At the scalar-relativistic r²SCAN level, a free pair of neutral calcium and copper atoms (lowest-energy state found, with respect to the isolated atoms) (remark: not checked against measurements) shows a V(r = 0.5 Å) of 1080.0 eV, a V(r = 0.6 Å) of 562.3 eV, a V(r = 0.7 Å) of 310.6 eV, a V(r = 0.8 Å) of 183.5 eV, a V(r = 0.9 Å) of 113.8 eV and a V(r = 1 Å) of 71.89 eV.
According to r²SCAN+rVV10, ZrCl4 adsorbed on amorphous HfO2 with 6.7 OH per nm² (coverage 0.84 per nm², intact) (remark: one small patch, and a learned potential made the glass; a bond of the surface opens) has a Q_Bader(adsorbate), net of -0.19 e and a vacuum level shift ΔE_vac due to adsorption of 1.19 eV.
At the r²SCAN with a full core hole level, an O atom (neighbours Zn at 2.04 Å (which has 4 O), In at 2.08 Å (5 O), Zn at 2.09 Å (4 O), In at 2.11 Å (5 O); 2.75 Å from the defect) at an O vacancy (charge 0; the missing O was bonded to 2 In and 1 Zn; nearest metals Zn at 1.7 Å, In at 1.8 Å, In at 2.2 Å, Zn at 2.7 Å and Zn at 3.1 Å) in amorphous InGaZnO4 (1 eV broadening, energy scale calibrated to ZnO's measured peak) (remark: not checked against measurements; a learned potential made the glass) shows a maximum cross-section σ_max of the 1st of 3 O K-edge absorption peaks of 0.58 Mb, an oxygen K-edge photoabsorption cross section at peak 2 of 3 of 1.01 Mb and a σ_abs at the 3rd of 3 O K-edge peaks of 0.83 Mb.
According to rev-vdW-DF2, the band of the torsion of OH bonded to Si (mixed with the symmetric N-C stretch of CH3 bonded to N; the higher in wavenumber of 2 such; one mode per cell) at the reacting site after the step O-H* + SiMe2(NMe2)2 → O-SiMe(NMe2)2* + CH4 on amorphous SiO2 surface carrying 4.1 × 10¹⁴ OH/cm² (1.5 nm² supercell) (remark: not checked against measurements; one small patch, and a learned potential made the glass; the product may have lower forms) has an IIR per cell (E ⊥ surface) of 0.0 km/mol.